Q: What does hybrid DFT (HSE06) give for chalcopyrite cadmium silicon diarsenide?
A: The computed band-gap energy is 1.43 eV.
As measured, CdSiAs2 (I-42d) has a band gap of 1.51 eV (chalcopyrite).